First-principles data

ZrHfN2O (I4mm, No. 107) by HSE06 -> average volume per atom 17.5 Å3/atom